With transition-state theory on ωB97M-V//r²SCAN+rVV10, we obtain for MoO2Cl2 adsorbed on a full inhibitor layer of CF3C2H4SH (bound by CF3C2H4SH + NH2* → C3H4SF3* + NH3; 3.4 per nm²) on amorphous Si3N4 surface with 4.3 NH2 nm⁻² and 4.3 NH nm⁻² (A = 1.16 nm², P = 10 Pa) (remark: not checked against measurements; one patch of a glass that a learned potential made; the slab has a lower form; with estimated vibrations) a log10 θ_mol,eq (fractional, non-reactive) at 400 °C of -9.1.
Calculations on tricarbonyl(2,3-dimethylbutadiene)ruthenium adsorbed on a full inhibitor layer of ethanol (bound by EtOH → C2H5O* + ½ H2; 5.7 per nm²), less one molecule per cell, on clean Ru(0001) surface (A = 1.57 nm², P = 10 Pa) with transition-state theory on r²SCAN+rVV10 (remark: not checked against measurements; it binds more strongly between the inhibitors; with estimated vibrations) yield a log10 θ_mol,eq (fractional, non-reactive) at 250 °C of -11.1.
Calculations on H2 adsorbed on methylated amorphous SiO2 (a model of SiOCH), with 2.8 Si-CH3 and 1.4 OH per nm², carrying the product of O-H* + WF6 → O-WF5* + HF (1.45 nm² cell, gas at 10 Pa) with transition-state theory on HSE06-D3(BJ)//r²SCAN+rVV10 (remark: not checked against measurements; one patch of a glass that a learned potential made; the slab may have a lower form) yield a log10 θ_mol,eq (fractional, non-reactive) at 250 °C of -7.0.
With transition-state theory on rev-vdW-DF2//r²SCAN+rVV10, we obtain for tricarbonyl(cycloheptatriene)molybdenum adsorbed on a full inhibitor layer of 3-hexyne (bound by hexyne → C6H9* + ½ H2; 3.4 per nm²), less one molecule per cell, on clean W(110) surface (A = 1.48 nm², P = 10 Pa) (remark: not checked against measurements; it binds more strongly between the inhibitors; with estimated vibrations) a log10 θ_mol,eq (fractional, non-reactive) at 250 °C of -10.4.
Calculations on tricarbonyl(trimethylenemethane)ruthenium adsorbed on a full inhibitor layer of butanethiol (bound by BuSH → C4H9S* + ½ H2; 5.9 per nm²) on bare Mo(110) (1.54 nm² cell, gas at 10 Pa) with transition-state theory on optB88-vdW//r²SCAN+rVV10 (remark: not checked against measurements; with estimated vibrations) yield a log10 θ_mol,eq (fractional, non-reactive) at 250 °C of -9.9.
With transition-state theory on r²SCAN+rVV10, we obtain for tetrakis(dimethylamido)hafnium adsorbed on a full inhibitor layer of (dimethylamino)trimethylsilane (bound by SiMe3(NMe2) + H* → SiC3H9* + C2H7N; 2.7 per nm²) on amorphous Al2O3 with 7.2×10¹⁴ OH/cm² (A = 1.11 nm², P = 10 Pa) (remark: not checked against measurements; one patch of a glass that a learned potential made; the slab has a lower form; with estimated vibrations) a log10 θ_mol,eq (fractional, non-reactive) at 250 °C of -8.4.
Calculations on acetic acid adsorbed on amorphous HfO2 with 6.7 OH per nm² (1.19 nm² cell, gas at 10 Pa) with transition-state theory on HSE06-D3(BJ)//r²SCAN+rVV10 (remark: not checked against measurements; one patch of a glass that a learned potential made) yield a log10 θ_mol,eq (fractional, non-reactive) at 250 °C of -1.2.
Calculations on benzotriazole adsorbed on bare (100) face of TiN (A = 1.16 nm², P = 10 Pa) with transition-state theory on r²SCAN+rVV10 (remark: not checked against measurements) yield a log10 θ_mol,eq (fractional, non-reactive) at 250 °C of 0.0.